Simulation summary

[DFT-HSE06] TiW5Si4 (space group P4/mmm, no. 123): electronic DOS in a window of about ±0.2 eV centered on the Fermi energy = 0.567 states/eV per atom
[AM05+SOC] IrAl2 (space group Fm-3m): computed band gap = 0.0 eV
[optB86b-vdW] Zr4GaSi (space group I422, no. 97): electronic DOS in a window of about ±0.2 eV centered on the Fermi energy = 0.774 states/eV per atom
[DFT-HSE06] Sr2Ca2As2S (space group I4/mmm, no. 139) (remark: without LO-TO splitting): highest Γ-point phonon frequency = 447 1/cm
[DFT-HSE06] Pt5Pd (space group P4/mmm, no. 123): electronic DOS in a window of about ±0.2 eV centered on the Fermi energy = 1.336 states/eV per atom
[DFT-r2SCAN] Rb2HfBr4I2 (space group C2/m, no. 12), under uniaxial strain of +1.2% in the [010] direction: lowest optical-branch frequency at the BZ center (negative for an imaginary mode) = 17.04 1/cm, mean high-frequency relative permittivity = 3.293, directionally averaged long-wavelength refractive index = 1.815
[DFT-r2SCAN] BaYSb (space group P4/nmm, no. 129): electronic DOS in a window of about ±0.2 eV centered on the Fermi energy = 0.867 states/eV per atom, GH = 18.23 GPa, Young's modulus E in the Hill approximation = 44.94 GPa, elastic stiffness constant C11 = 68.30 GPa, elastic stiffness constant C12 = 26.92 GPa, elastic stiffness constant C13 = 13.20 GPa
[PET-MAD-S 1.6 (machine-learned potential)] CsLiZrBr4Cl2 (space group C2, no. 5): formation enthalpy = -2.0 eV atom⁻¹
[PET-OMat-S (machine-learned potential)] Zr3MoCu2 (space group P4/mmm, no. 123): cell volume per atom = 18 Å^3/atom
[GAM] Au6BSn2 (space group Fm-3m), on the lattice of Ni6BSn2: computed band gap = 0.0 eV
[DFT-PBEsol] SrAgSn3 (space group I4mm): cell volume per atom = 27 Å^3/atom
[BEEF-vdW] Ba2SrO3 (space group Immm, no. 71): me* = 0.54 m0
[DFT-PBEsol] BeHg3TeS3 (space group R3m, no. 160) (remark: without LO-TO splitting): highest Γ-point phonon frequency = 505 1/cm
[DFT-HSE06] RbKBr2 (space group R-3m): computed minimum direct band gap = 5.430 eV
[HSE06+D3(BJ)] AsS2 (space group C2, no. 5): computed band gap = 2.4 eV
[HISS] Zn5NiO6 (space group C2/m, no. 12): computed band gap = 3.9 eV